First-principles data

| Compound | Space group | Method | Modulus of rigidity [GPa] | Modulus of elasticity in tension [GPa] |
|---|---|---|---|---|
| BiTlPo2 | Fd-3m | r2SCAN+rVV10 | 20 | 50 |
| MoSCl | F-43m | DFT-r2SCAN | 40 | 99 |